Computed values

[r2SCAN+D3(BJ)] ordered SnS0.2SeTe0.8 in P3m1, (0001)-plane biaxial strain: -1%: strain normal to the (0001) plane = 0.974 %
[r2SCAN+D3(BJ)] CH3N3O2Se in P-1: lowest optical phonon at the zone centre (negative if imaginary) = 49.86 cm⁻¹
[r2SCAN] divanadium carbide in P-3m1: density of states within about 0.2 eV of the Fermi level = 0.418 states/eV per atom
[RS-DDH] P2Se3S in Cm: calculated band gap = 0.78 eV
[r2SCAN+D3(BJ)] BaI4V in P2/m: volume = 41.0 Å³ per atom
[rev-vdW-DF2] S6SnV2 in C2/m, spin-paired calculation (remark: doubtful: the average over energy may be far from the value at the Fermi level itself, and can even change the other way): density of states within about 0.4 eV of the Fermi level = 0.545 states/eV per atom
[HSE06] S3Se3Sn2Ti in R3: calculated band gap = 0.75 eV
[HSE06] AlAuO2 in Pna21: mean electron effective mass = 0.93 electron masses